Computed values

Compound & Space group & Functional & m_e* [m₀] \\
\hline
NiSn(PO₄)₂ & P2₁/m, No. 11 & r²SCAN+U & 0.60 \\
GePTe & Pnna, No. 52 & r²SCAN+rVV10 & 0.68 \\
NaClF2 & R-3m & DFT-r2SCAN & 1.00 \\
Rb₃CuHg₂Cl₈ & P3̄m1, No. 164 & r²SCAN+rVV10 & 0.44 \\
NaAg2InBr6 & R3 & r²SCAN+rVV10 & 0.36 \\
pyrargyrite (Ag₃SbS₃) & - & DFT-r2SCAN & 0.45 \\
Na₄Tb₃YSe₈ & R3̄m, No. 166 & r²SCAN+rVV10 & 0.50 \\
LiGdPo₂ & R3̄m, No. 166 & r²SCAN+rVV10 & 0.46 \\